Computed values

compound	symmetry	system	theory	remark	result
HfTiGe2O8	Imm2	+1.5% biaxial strain in the (001) plane	BEEF-vdW	-	E_strain 4.224 meV/atom; half-trace of the in-plane stress tensor (compression negative) 4.375 GPa
cubic AuRh3	Pm-3m, cubic	-	MACE-MPA-0 (machine-learned potential)	-	lowest zone-center optical phonon frequency (negative if imaginary) 113.7 cm⁻¹
CsFeI3	P63/mmc	spins alternating (0001) planes	r2SCAN	-	largest local magnetic moment (spin contribution) 3.573 μ_B
rhombohedral PbS7Zn6	R3m, rhombohedral	fixed CdZn6S7 cell	HSE06	-	calculated min. direct gap 1.944 eV
triclinic Ni2O10P2U	P-1, triclinic	-	PBEsol	-	Hill-averaged shear modulus GH 40.85 GPa; Hill Young's modulus EH 107.9 GPa; largest local magnetic moment (spin contribution) 1.544 μ_B; ν_VRH 0.321; speed of sound (longitudinal, polycrystalline) 5.439 km s⁻¹; speed of sound (shear waves, polycrystal) 2.792 km s⁻¹
IrGe	P21/c	-	PET-OMat-S (machine-learned potential)	-	bulk modulus B0 147 GPa
rhombohedral Ni2O6RuTa	R3, rhombohedral	-	OFR2	-	magnetic moment per atom 0.10 μ_B/atom
Cs2FeBrF6	I4/mmm	spins ferromagnetic	HSE06	-	calculated electronic band gap 3.01 eV
tetragonal AgGdOTe	P4/nmm, tetragonal	-	r2SCAN	-	cell volume per atom 20.8 Å³/atom
tetragonal LiO2Sb	P4/nmm, tetragonal	-	MACE-MPA-0+D3(BJ) (machine-learned potential)	without LO-TO splitting	maximum zone-center phonon frequency (no LO-TO splitting) 760 cm⁻¹
orthorhombic CoCuLa2Si4	Amm2, orthorhombic	-	r2SCAN	-	mass per unit volume 5.830 g/cc; mean distance to the closest neighbouring atom 2.536 Å; a-axis lattice constant 4.099 Å; unit-cell parameter b 4.262 Å; c lattice constant 16.72 Å; mean bond length between the Co site and its 5 nearest neighbours 2.331 Å
orthorhombic magnesium tetraboride (MgB4)	Pnma, orthorhombic	ε_biax = +1.2% in the (100) plane	HSE06	-	calculated min. direct gap 1.196 eV; direction-averaged hole mass mh (harmonic mean) 0.312 m_0; E_strain 2.801 meV/atom; half-trace of the in-plane stress tensor (compression negative) 4.303 GPa
trigonal Mg3Pb3S2Se4	P-3m1, trigonal	-	r2SCAN	-	cell volume per atom 24.0 Å³/atom
RuNiCuAl2	P3m1	at 3 GPa	PBEsol	doubtful: the average over energy may be far from the value at the Fermi level itself, and can even change the other way	mean density of states in a window of roughly ±0.2 eV centred on EF 0.428 states/eV per atom
Ba3PbO4	Amm2	-	HSE06+BSE	-	median photon energy of the optical transitions 6.124 eV
Mg2Co2Pb	P4/mbm	-	HSE06	doubtful: the cell isn't fully relaxed	cell volume per atom 18.8 Å³/atom
SrMg5Se6	C2/m	-	PET-OMat-S (machine-learned potential)	-	lowest zone-center optical phonon frequency (negative if imaginary) 76.35 cm⁻¹
Au2Al2C3	R3m	at 4.5 GPa	r2SCAN	-	ΔV/V -3.054 %
hexagonal Al3Ge2In3Ni	P-62m, hexagonal	-	MACE-MPA-0 (machine-learned potential)	-	Hill-averaged shear modulus GH 8.64 GPa; Hill Young's modulus EH 24.76 GPa; elastic constant C11 73.76 GPa; elastic constant C12 68.52 GPa; elastic constant C13 44.54 GPa; elastic constant C33 90.40 GPa
MnZn2	P4/mmm	-	PET-OMat-S (machine-learned potential)	not the ground state	cell volume per atom 17.2 Å³/atom
Cr4Zn2CAs	P-3m1	-	PBEsol	-	calculated electronic band gap 0.00 eV
monoclinic HfNi3PdSb4Zr2	Pm, monoclinic	ε_biax = +0.8% in the (001) plane	r2SCAN	-	mean density of states in a window of roughly ±0.4 eV centred on EF 0.445 states/eV per atom; E_strain 1.168 meV/atom; half-trace of the in-plane stress tensor (compression negative) 1.232 GPa
rhombohedral KMg4Sb3	R-3m, rhombohedral	-	HSEsol	-	calculated min. direct gap 1.311 eV
ZrNbAg12Sb2	I4/mmm	on the lattice of ZrNbPd12Sb2	PBEsol	-	mean density of states in a window of roughly ±0.4 eV centred on EF 0.622 states/eV per atom; Hill-averaged shear modulus GH 41.78 GPa; Hill Young's modulus EH 118.2 GPa; elastic constant C11 251.2 GPa; elastic constant C12 223.7 GPa; elastic constant C13 213.2 GPa